Simulation summary

Q: What does r2SCAN meta-GGA give for the (001) surface of CoNiB (P4/mbm)?
A: The E_surf is 2.8 J/m^2.

Q: What does r2SCAN meta-GGA give for the tetragonal Sc2PtAl (103) surface (No. 123)?
A: The E_surf is 1.4 J/m^2.

Task: estimate the r2SCAN meta-GGA result for the (0001) surface of CsRbK4P2 (R-3m) (remark: may be polar).
Answer: E_surf 0.3 J/m^2

Task: estimate the r2SCAN meta-GGA result for the monoclinic Sn2B2O7 (11-1) surface (No. 12).
Answer: E_surf 0.8 J/m^2

Task: estimate the r2SCAN meta-GGA result for the monoclinic TcNiSi2 (100) surface (No. 4) (nonmagnetic calculation).
Answer: E_surf 1.6 J/m^2

Task: estimate the r2SCAN+rVV10 result for the tetragonal Cr3Mn2 (001) surface (No. 113).
Answer: E_surf 2.1 J/m^2

Q: What does r2SCAN meta-GGA give for the orthorhombic Co2Be (101) surface (No. 62)?
A: The E_surf is 2.3 J/m^2.

Q: What does r2SCAN meta-GGA give for the monoclinic Fe4Co3Ni (001) surface (No. 10)?
A: The E_surf is 2.0 J/m^2.